formula	space group	system	functional	result
YScSn	P4/nmm, #129	-	PBEsol	c33 160.4 GPa; c44 37.08 GPa; isotropic Poisson ratio (VRH) 0.262; longitudinal wave speed c_L in a polycrystal 4.731 km s⁻¹; transverse acoustic velocity v_T in polycrystalline form 2.688 km s⁻¹; θ_D^el 302.0 K
Cu5Zn2Al	-	(100)-oriented slab, approximately 7 Å in thickness, {110}-oriented with respect to the parent tetragonal axes	r2SCAN	E_vac − E_F 4.43 eV